Computed values

ordered Cd0.4Zn0.6S0.8Se0.2(11-20) in R3m, 4.0 Å thick by PBEsol -> calculated band gap 2.3 eV
YAuZn4 intermetallic in P6/mmm, (11-20) surface plane, 8.8 Å thick by PBEsol -> calculated band gap 0.0 eV
strontium hafnium tin oxide Sr2HfSnO6 in Pmna by HSE06@PBE -> calculated band gap 4.5 eV
cadmium sulfide CdS in P63/mmc, (10-10) surface plane, 9.9 Å thick by revPBE -> calculated band gap 0.8 eV; vs lab value: bulk CdS (hexagonal (greenockite)): band gap = 2.42 eV (direct)
Ge(0001) in P63/mmc, 7.4 Å thick by LDA (VWN) -> calculated band gap 0.0 eV
CaFe2PAs(100) in I4mm, 3.8 Å thick by PBE (remark: doubtful) -> calculated band gap 0.0 eV
Li2FCl in P3m1, (11-20) surface, 14.2 Å film by r2SCAN0+D4 -> calculated band gap 7.9 eV
ordered W0.75Mo0.25S1.5Se0.5 in Cm, free-standing 2D crystal, 2L by PBE+D3(BJ) -> calculated band gap 1.1 eV